Calculated properties

| Crystal | System | Functional | Remark | Result |
|---|---|---|---|---|
| In-site-doped InSb (F-43m) with 2.3×10²⁰ Cd atoms per cm³ (1.56% of that sublattice) | non-SOC calculation, ordered array of charge-neutral dopants, undoped r2SCAN+rVV10 cell parameters | TASK on r²SCAN geometries | not checked against measurements | band velocity at EF normalised to the undoped value after correction for band folding by the dopant array 0.98; unfolded spectral weight at the Fermi level 96 %; Cd character of the band at the Fermi surface 0.9 %; pre-doping band weight on the replaced atom at EF 0.3 % |
| P-3m1 HfS2 doped with 3.1×10^20 cm^-3 N on S sites (1.04% substitution) | bulk layered material, ordered neutral dopants, lattice constants fixed at pristine r2SCAN+rVV10 values, SOC neglected | LAK on r²SCAN+rVV10 geometries | not checked against measurements | band velocity at EF normalised to the undoped value after correction for band folding by the dopant array 0.96; unfolded spectral weight at the Fermi level 97 %; N character of the band at the Fermi surface 0.1 %; pre-doping band weight on the replaced atom at EF 1.0 % |